| Formula | Method | Remark | Thermodynamic threshold energy at 0 K [eV] |
|---|---|---|---|
| SnF + I⁻ channel of DEA to gaseous SnFI | ωB97M-V//ωB97X-D3(BJ) | not checked against measurements | -0.24 |
| the gas-phase dissociative electron attachment e⁻ + LaF → La + F⁻ | r²SCAN-D4//ωB97X-D3(BJ) | not checked against measurements; includes a large, rough spin-orbit shift; an atom's spin-orbit lowering may be too small | 3.33 |
| the gas-phase dissociative electron attachment e⁻ + BHMe → BH + CH3⁻ | PBE0-D3(BJ)//ωB97X-D3(BJ) | not checked against measurements | 3.96 |
| gas-phase dissociative electron attachment e⁻ + InCl3(PMe3) → InCl2(PMe3)⁻ + Cl | r²SCAN-D4//ωB97X-D3(BJ) | not checked against measurements | 1.57 |